crystal, space group, case, theory, lattice parameter along the a axis [Å], unit-cell parameter c [Å], D_calc [g/cm3], average nearest-neighbour interatomic distance [Å], min. O–1NN distance [Å], first-shell O bond distance (max.) [Å]
ordered W0.75Mo0.25O3, I4mm, +1% biaxial strain in the (110) plane, DFT-HSE06, 7.478, 8.068, 6.181, 1.806, 1.695, 1.898